First-principles data

r2SCAN run on ScPrS3 (Pnma, #62) finished: mass density = 4.15 g/cm^3, energy above the lowest-energy combination of other phases = -16 meV/atom